First-principles data

| formula | space group | theory | result |
|---|---|---|---|
| AuGaO2 | P63/mmc | GGA-PBEsol | density of states within about 0.2 eV of the Fermi energy 0.092 states/eV per atom |
| barium platinum silicide (Ba₂Pt₆Si) | C2/m | optB88-vdW | density of states within about 0.2 eV of the Fermi energy 0.319 states/eV per atom |
| intermetallic Mn₂FePtNi₂ | P3m1 | LDA+SOC | net magnetization 1.80 μ_B/atom |
| Zn₆SSe₄Te | P3m1 | MACE-MPA-0 (machine-learned potential) | minimum optical phonon frequency ω_min at the Γ point (imaginary modes negative) 27.67 1/cm |